Computed values

r²SCAN run on rhombohedral gallium(III) selenate in R3̄, T = 300 K finished: κ_lat (a axis) = 1.5 W m⁻¹ K⁻¹, b-direction phonon thermal conductivity kph = 1.5 W m⁻¹ K⁻¹, lattice thermal conductivity along [001] = 1.5 W m⁻¹ K⁻¹
r2SCAN+rVV10 run on BaSrMgAsP in Cmc21, at 300 K finished: lattice thermal conductivity = 3.0 W m⁻¹ K⁻¹, isotopically pure lattice thermal conductivity = 3.0 W m⁻¹ K⁻¹, lattice thermal conductivity at a crystallite size of 100 nm = 1.9 W m⁻¹ K⁻¹, lattice thermal diffusivity = 2.2 mm²/s, ρc_v = 1.34 MJ/(m³ K), anharmonic phonon linewidth as a percentage of phonon frequency (weighted by heat capacity) = 1.5
r2SCAN+rVV10 run on trigonal Nb₃SeI₃Br₄ in P3m1, T = 300 K finished: lattice thermal conductivity = 2.9 W m⁻¹ K⁻¹, isotopically pure lattice thermal conductivity = 2.9 W m⁻¹ K⁻¹, lattice thermal conductivity at a crystallite size of 100 nm = 1.9 W m⁻¹ K⁻¹, lattice thermal diffusivity = 2.1 mm²/s, ρc_v = 1.39 MJ/(m³ K), anharmonic phonon linewidth as a percentage of phonon frequency (weighted by heat capacity) = 0.98
r²SCAN run on orthorhombic Sr₄MgSi₂N₆ in Fddd, T = 300 K finished: κ_lat (a axis) = 6.2 W m⁻¹ K⁻¹, b-direction phonon thermal conductivity kph = 2.6 W m⁻¹ K⁻¹, lattice thermal conductivity along [001] = 2.9 W m⁻¹ K⁻¹